PBEsol on r²SCAN geometries predicts that Zr impurity in CW2 (space group P-31m) (rich limits from the elemental reference phases or the onset of spontaneous vacancy formation, neglecting secondary compound phases) (remark: the same calculation in r2SCAN missed its lab check) has an equilibrium activation energy Q for diffusion via W vacancies in the W-rich limit, measured from its lowest-energy site of 5.01 eV and a C-rich equilibrium activation enthalpy of diffusion via V_W, with its most stable site as the zero of energy of 4.90 eV. RPBE on r²SCAN geometries gives V impurity in CW (space group P-6m2) (rich limits from the elemental reference phases or the onset of spontaneous vacancy formation, neglecting secondary compound phases) (remark: the same calculation in r2SCAN missed its lab check) an equilibrium activation energy Q for diffusion via W vacancies in the W-rich limit, measured from its lowest-energy site of 9.49 eV and a C-rich equilibrium activation enthalpy of diffusion via V_W, with its most stable site as the zero of energy of 9.08 eV.